| Compound | System | Theory | Remark | Quadrupole coupling C_Q of ⁶⁷Zn [MHz] | Field-gradient asymmetry η |
|---|---|---|---|---|---|
| reduced-density amorphous InGaZnO4 (ρ = 5.53 g cm⁻³) | Zn atom (bonded to 5 O; 3.64 Å from the defect) at interstitial H (charge -1; as a hydroxyl; nearest metals Ga at 2.4 Å, Zn at 2.5 Å, In at 3.1 Å, Ga at 3.4 Å and Zn at 3.6 Å) | DFT-r2SCAN | such values missed their lab check; a learned potential made the glass; metals trap two of the electrons, and in HSE06 such forms are almost never as stable as charge +1; includes a lasting rearrangement of the glass | 25.2 | 0.16 |